{"compound": "ordered Bi2S0.5Te2.5", "space_group": "Cm", "system": "+1.5% shear strain between [010] and [001]", "method": "GFN1-xTB (tight binding)", "elastic strain energy [meV/atom]": 0.579, "shear stress σs [GPa]": 0.433}